DFT results

According to r2SCAN+rVV10, substitutional Y_Hf defect at the (010) 180° domain wall of Pca2_1 HfO$_2$ (with the tetragonal pattern reversed and the polar layers in register, which is locally Pbca, at +1% biaxial strain across the polar axis, charge -1, defect at (0, 0, 0) of the non-polar parent's cell, one defect per 53 Å² of wall, wall moving with oxygen crossing the cation plane) (remark: not checked against measurements) has a barrier for the same area of wall without the defect of 0.860 eV.